Simulation summary

Compound; Symmetry; Case; observed; Method; Result
rhombohedral BiNaAsBr; R3m; v_{Bi}⁰, 28-atom cell; -; LDA; "calculated widest gap in the density of states around E_F 1.020 eV; calculated HOMO-LUMO energy gap ΔE_HL 0.000 eV"
(100)-oriented tetragonal ordered Zr0.5Ti0.5O2 surface; I-4m2; 5.8 Å film; -; PBE; ionization energy 6.65 eV
hexagonal SbNbS4; P-6m2; Ge_{Sb}, 25% Ge; -; SCAN; density of states within about 0.4 eV of the Fermi energy 0.552 states/eV per atom
orthorhombic Ta2O5 (tantalum oxide); Cmmm; -; Ta2O5 (phase not stated): band gap = 3.9 eV; mBJ; "calculated widest gap in the density of states around E_F 3.507 eV; calculated HOMO-LUMO energy gap ΔE_HL 3.507 eV"